When PtPdGe2 (P21/m) (+3% uniaxial strain along [010]) is calculated with DFT (LDA), the DOS within ~0.2 eV of EF is 0.263 states/eV per atom.
When ReMoO6 (P4mm) is calculated with DFT-PBE (remark: doubtful), the average distance from each atom to its closest neighbor is 1.830 Å, the c lattice constant is 3.851 Å and the average Re-site bond length (5 nearest neighbors) is 1.856 Å.